HSE06-D3(BJ)//r²SCAN+rVV10 with a CCSD(T) cluster correction predicts that the reaction O-H* + SiH2Cl2 → O-SiH2Cl* + HCl (first ligand exchange) on (OH + H)/Si(100)-(2×1) at one pair per dimer with all OH along the same edge of the row (A$_{cell}$ = 1.18 nm²) (remark: r2SCAN+rVV10 missed its lab check on barriers) has an intrinsic activation energy (adsorbed state to transition state) of 0.55 eV, a TS energy relative to isolated reactants of 0.01 eV, a reverse energy barrier from the product state before desorption of 0.77 eV and an overall barrier height including desorption, max(E$_{j}$ − E$_{i}$) over all states i and later states j of 0.55 eV.
r²SCAN+rVV10 gives the reaction O-H* + HfCl4 → O-HfCl3* + HCl (first ligand exchange) on amorphous SiO$_{2}$ with an areal OH density of 4.1 groups/nm² (in-plane supercell area 1.45 nm²) (remark: this method missed its lab check on barriers; one patch of a glass that a learned potential made; the reference surface relaxed to a lower form) a ΔE‡ (from the adsorbed state) of 0.58 eV, an E$_{TS}$ relative to separated reactants of -0.67 eV, an energy barrier of the reverse surface reaction, from adsorbed products of 0.28 eV and an energetic span δE, max(E$_{j}$ − E$_{i}$) with state j after state i, desorption included of 0.68 eV.
ωB97M-V//r²SCAN+rVV10 gives the reaction [C11H19O2]* + Ru(EtCp)2 → EtCp* + [C11H19O2]Ru(EtCp) (Ru(EtCp)2 = bis(ethylcyclopentadienyl)ruthenium) at a full inhibitor layer of 2,2,6,6-tetramethyl-3,5-heptanedione (enol) (bound by Hthd + NH2* → C11H19O2* + NH3; 1.7 per nm²), less one molecule per cell, on a-Si$_{3}$N$_{4}$ slab terminated by NH$_{2}$ (4.3 nm⁻²) and NH (4.3 nm⁻²) (in-plane cell area 1.16 nm²) (remark: not checked against measurements; crowded by its periodic images; from a constrained structure, not a true saddle; its edge-sharing tetrahedra may be unusually reactive; one patch of a glass that a learned potential made; the reference layer relaxed to a lower form; the slab has a lower form) a barrier height measured from the adsorbed state of 7.77 eV.
r²SCAN+rVV10 predicts that the etch step H(g) → H (on the site's own Si), with the surface's Ge-Si (the named bond) parted (the first reaction of H• near the Si-Ge back bond of (*Ge)2SiH2; once the site has reacted with 1 H2) on Si$_{0.5}$Ge$_{0.5}$(100)-2×1 capped with one H per dimer atom (initial bond lengths at one Si site: Si–H 1.49 and 1.49 Å, Si–Ge 2.38 and 2.38 Å, cell area 1.22 nm²) (remark: this method missed its lab check on barriers; another bond may react more easily; no saddle was found; one random arrangement of the alloy; semilocal DFT tends to lower or remove radicals' barriers) has an activation barrier relative to the initial state of 0.00 eV.